{"formula": "triclinic Ta6S", "sg": "P-1, No. 2", "xc": "DFT-r2SCAN", "nearest neighbours (Ta–S) [Å]": 2.44, "nearest neighbours (Ta–Ta) [Å]": 2.62}